First-principles data

Calculations on a Nb atom occupying a Si lattice site (NbSi) in 4H-SiC (1×10²⁰ cm⁻³ defects of charge +1 on quasi-cubic Si sites of the 4H lattice, at 300 K within the RTA, ignoring scattering by free carriers) with HSE06 (partly with r²SCAN force constants) + T-matrix and Boltzmann transport (remark: the same calculation in r2SCAN missed its lab check on dopants that give free carriers; the defect's scattering is probably a little low; from a small supercell, whose images affect the defect strongly) yield a ν at 50% cumulative κ_L of 2.6 THz and a MFP below which phonons contribute 50% of the lattice thermal conductivity of 1500 nm.